Calculated properties

compound; space group; functional; remark; energy of mixing from Ni2In3 and Ni2Al3 in the P-3m1 structure [meV/atom]
Ni6Al5In4; R3; DFT-r2SCAN; doubtful: it includes the strain energy of another functional's geometry; 50.51